DFT results

With r2SCAN meta-GGA, we obtain for HfZr3Ru4 (R-3m) an Im ε_inter at ħω = 0.5 eV of 23, an Im ε_inter at ħω = 0.75 eV of 39, an Im ε_inter at ħω = 1 eV of 27, an Im ε_inter at ħω = 1.25 eV of 25, an Im ε_inter at ħω = 1.5 eV of 24 and an Im ε_inter at ħω = 2 eV of 23.